DFT results

Within RPBE//r2SCAN+rVV10, the reaction O-ZnCl* + Sb(SiMe3)3 → O-Zn(Sb(SiMe3)2)* + SiMe3Cl (ligand swap with a co-reactant; following O-H* + ZnCl2 → O-ZnCl* + HCl; the grafted Zn is bonded to one O and one OH of the surface) on α-cristobalite SiO2(101) with 4.9 single silanols per nm² (1.63 nm² cell) (remark: not checked against measurements) is found to have an adsorption energy before reaction (negative if bound) of -0.17 eV, an E_rxn (separated products vs. separated reactants) of -0.23 eV, an energy of the separated products relative to the separated reactants, at the best site found of -0.29 eV, a reaction energy ΔE, separated reactants → adsorbed products (before desorption) of -0.06 eV and an energy required to desorb the gaseous product of -0.17 eV.
Within HSE06-D3(BJ)//r2SCAN+rVV10, the reaction SiH2Cl2(g) + Cl* → H* + SiHCl3(g) (exchange with a surface group; the two bonds swap partners) at a surface Ge atom on Cl-covered Ge(001)-2×1 (in-plane supercell area 2.56 nm²) (remark: not checked against measurements) is found to have an adsorption energy before reaction (negative if bound) of -0.32 eV, an E_rxn (separated products vs. separated reactants) of -0.26 eV, a reaction energy ΔE, separated reactants → adsorbed products (before desorption) of -0.51 eV and an energy required to desorb the gaseous product of 0.25 eV.
The etch step HF(g) → F (on 1 Si) + H (on 1 N), with the surface's N-Si parted (HF splitting its H-F bond, starting over Si and N) on pristine (10-10) facet of β-phase Si₃N₄ (A_cell = 1.32 nm²) was studied in rev-vdW-DF2//r2SCAN+rVV10 (remark: not checked against measurements), where its reactant adsorption energy (negative if bound) equals -0.60 eV and its energy of reaction (infinitely separated reactants to product) equals -2.49 eV.